[r²SCAN+rVV10] double perovskite NaLa₂TaO₆: largest longitudinal-mode acousto-optic figure of merit = 1.31 10⁻¹⁵ s³/kg, largest Brillouin scattering figure of merit n⁷p²/ρv = 66.6 10⁻⁹ m² s/kg, mean refractive index change per unit pressure = 2.92 10⁻³ per GPa, max. stress optical coefficient (SOC) = 4.91 per TPa